## Rh₄CoNiZn₆ (space group I4/mmm, no. 139)
MACE-MPA-0 (machine-learned potential) results
ΔHf: -0.30 eV atom⁻¹